Q: What does rev-vdW-DF2 give for HBr on Mo(321) with 6.3 preadsorbed Br atoms per nm² (1.11 nm² cell)?
A: The q_ads (Bader) is -0.01 e, the adsorbate-induced work function change is 0.13 eV and the highest unscaled harmonic adsorbate frequency ω_max is 2430 1/cm.

Task: estimate the rev-vdW-DF2 result for SiH3Cl adsorbed on Si-terminated CoSi2(111) precovered with 4.0 (Cp) per nm² (1.49 nm² cell) (remark: the layer has a lower arrangement that the search missed).
Answer: q_ads (Bader) -0.03 e, adsorbate-induced work function change 0.18 eV and highest unscaled harmonic adsorbate frequency ω_max 2215 1/cm